Calculations on a gallium-on-phosphorus antisite defect in zinc-blende GaP (space group No. 216) (charge 0, spin 1, about C3v symmetry, nucleus: P with 4 Ga at 2.33 to 2.36 Å, 4.0 Å from the atom with the most spin, mean of 3 alike) with DFT-HSE06 (remark: the ground state is unsure) yield an atomic spin population (Voronoi partitioning) of 0.021 electrons, an atomic s spin population ρ<sub>s</sub> (PAW sphere) of 0.001 electrons, a p-orbital spin population in the atom's PAW sphere of 0.011 electrons and a d-orbital spin population in the atom's PAW sphere of 0.001 electrons.

With harmonic transition-state theory on rev-vdW-DF2, we obtain for N(CH<sub>3</sub>)<sub>3</sub> transfer from adsorbed AlH<sub>3</sub>(N(CH<sub>3</sub>)<sub>3</sub>) to the Pt(111) surface (leaving adsorbed AlH<sub>3</sub>) (remark: this method missed its lab check on barriers; the path may rise further; it probably has a faster way to split; only an estimate, as no saddle converged; further bonds break past the saddle) a log10 of the forward rate coefficient in s⁻¹ at 200 °C of 8.7, a log10 of the forward rate coefficient in s⁻¹ at 300 °C of 9.3, a log10 of the forward rate coefficient in s⁻¹ at 400 °C of 9.8, a 300 °C reverse rate constant per site at unit coverages, log10(k/s⁻¹) of -15.5 and a log₁₀ of the surface reaction probability per collision from the gas phase at 300 °C of -2.0.

With ωB97M-V//ωB97X-D3(BJ), we obtain for the reactant complex (RC) for the ligand-exchange reaction MoOCl<sub>3</sub> + Al(C<sub>2</sub>H<sub>5</sub>)<sub>3</sub> → MoO(C<sub>2</sub>H<sub>5</sub>)Cl<sub>2</sub> + Al(C<sub>2</sub>H<sub>5</sub>)<sub>2</sub>Cl in the gas phase (doublet state) (remark: not checked against measurements) an enthalpy relative to the separated reactants at 298 K of -45.4 kJ mol⁻¹.

With r²SCAN with semicore states, we obtain for a Zn atom (bonded to 4 O at 1.94 to 2.06 Å) in amorphous Ga-Zn oxide (Ga:Zn = 1:5) (defect-free, quenched sample 7) (remark: such values missed their lab check; a learned potential made the glass) a nuclear quadrupole coupling constant C_Q of ⁶⁷Zn of -15.7 MHz.